MoSeTe in Pnma by r2SCAN+D3(BJ) → volume 23.3 Å^3/atom
R-Nb2O5 in C2/m, (110) surface, 7.3 Å film by HSE06@PBE → VBM depth below vacuum 7.95 eV [expt.: Nb2O5 (phase not stated): ionisation energy 7.79 eV]
MgZnGa4O8 in F-43m by DFT-PBE → cell parameter a 8.460 Å
Mn3Fe3Co2 in P-4m2 by MACE-MPA-0 (machine-learned potential) → formation energy per atom 0.05 eV/atom
ordered In0.25Ga0.5Al0.25As in Cm by PET-OMAD-S (machine-learned potential) → volume 24.1 Å^3/atom
W2Mo in I4/mmm, (001) slab, 4.7 Å film by DFT-PBEsol → workfunction 4.29 eV
SiGe in Pmna, neutral Ge interstitial, under -3% of biaxial strain in the (001) plane, 32-atom cell by PBE0 → calculated width of the largest electronic gap close to EF 1.019 eV, calculated HOMO-LUMO gap 1.019 eV [expt.: Si0.5Ge0.5 (alloy, amorphous): optical gap 1.43 eV (film, hydrogenated a-Si,Ge:H, about 50 at.% Ge, magnetron sputtered, Tauc plot)]
simple cubic selenium in Pm-3m by PW91 → calculated band gap 0.00 eV [expt.: Se (phase not stated): band gap 1.86 eV (single crystal, indirect)]
InAlN2 in Pmn21, (100) surface, 9.9 Å film by DFT-PBEsol → γ_surf 1.59 J/m^2
HfWN2O2 in C2/m by DFT-PBEsol → theoretical density 8.566 g/cm³, ⟨dNN⟩ 1.934 Å, cell parameter a 13.05 Å, unit cell dimension b 3.901 Å, lattice parameter c 6.734 Å, lattice angle β of the conventional cell 107.1 °
demicheleite-(I) (bismuth sulfoiodide), Cl dopant on an I site, 1 in 8 by r2SCAN+D3(BJ) → substitutional energy -0.46 eV
D022 vanadium trialuminide in I4/mmm, (100) slab, 5.6 Å film by DFT-PBEsol → γ_surf 2.08 J/m^2
Cd2HgS3 in Cmc21 by DFT-PBEsol → mean bond length at the Hg site for 4-fold coordination 2.548 Å
Ga2AlPSb2 in P3m1, neutral vacant Al site, 24-atom cell by PBEsol+D3 → electronic density of states near the Fermi level (within about 0.4 eV) 0.307 states/eV per atom
LiInBr2I2 in P2/m, sheet, 1 layer by DFT (LDA) → VBM depth below vacuum 6.65 eV
Te, (0001) film, about 14 Å thick, with S for the outermost Te by PBEsol+D3(BJ) → workfunction 5.36 eV
CaMn2Pb2 in I4/mmm, (100) slab, 9.0 Å film by DFT-PBE (remark: not the ground state) → ⟨dNN⟩ 2.912 Å, slab thickness between the outermost nuclei 7.755 Å, minimum interatomic distance 2.754 Å
CoAg in R-3m, (11-20) surface, 9.5 Å film by DFT-PBE → ⟨dNN⟩ 2.526 Å, slab thickness between the outermost nuclei 8.503 Å, minimum interatomic distance 2.285 Å
ordered Cd0.25Hg0.25Zn0.5S in P3m1 by PET-OMAD-S (machine-learned potential) → C44 20.15 GPa, VRH Poisson's ratio 0.345, isotropic aggregate VP 4.209 km/s, vt (polycrystal) 2.050 km/s, Debye characteristic temperature from elastic data 244.7 K
SnSi2 in P3m1, Mg substituting for Si (site 6 of 8), 1 in 32 by DFT-PBEsol → cell parameter a 4.099 Å, lattice parameter c 20.41 Å, average of the 4 shortest interatomic distances from the doping site 2.606 Å, ΔV/V (per-atom volumes) 1.046 %
3R-molybdenum disulfide in R3m, two-dimensional (2D) nanosheet, 3 layers by PBE+D3(BJ) → directional harmonic mean hole mass ⟨1/mh*⟩⁻¹ 0.754 m_e
ordered Hf0.5Zr0.5C in R-3m, F dopant on a C site, 7.14% F by DFT-PBE → electronic density of states near the Fermi level (within about 0.4 eV) 0.196 states/eV per atom
hexagonal molybdenum phosphide, (11-20) slab, 4.8 Å film by DFT-PBEsol (remark: doubtful) → electronic density of states near the Fermi level (within about 0.2 eV) 0.397 states/eV per atom
Ni (nickel), slab model of the (0001) surface, about 10 Å thick by vdW-DF2 → calculated band gap 0.00 eV